{"formula": "unpassivated Cu(100) surface", "case": "reaction N2H4 → NH2* + NH2* (dissociative adsorption), 1.01 nm² simulation cell", "xc": "transition-state theory on r2SCAN+rVV10", "remark": "this method missed its lab check on barriers", "log10 of the rate coefficient in s⁻¹ for crossing the barrier out of the adsorbed state at 100 °C": 3.8, "log10 of the rate coefficient in s⁻¹ for crossing the barrier out of the adsorbed state at 200 °C": 6.0, "log10 of the rate coefficient in s⁻¹ for crossing the barrier out of the adsorbed state at 300 °C": 7.4, "log10 of the rate coefficient in s⁻¹ for crossing the barrier out of the adsorbed state at 400 °C": 8.4}